cubic V4SbSe8 [F-43m], (001) facet, t_film = 15.3 Å; PBEsol+DMFT; computed band gap 0.00 eV
tetragonal AgPd14Sc [P4/mmm]; MGGAC; density of states within about 0.4 eV of the Fermi level 1.105 states/eV per atom